Simulation summary

When diffusive transport of zinc along the Σ3[1-10](111) symmetric tilt GB in molybdenum (bcc) is calculated with r2SCAN meta-GGA (remark: this method missed its lab check), the energy of the segregated solute minus that at its most stable site in bulk Mo is -0.61 eV.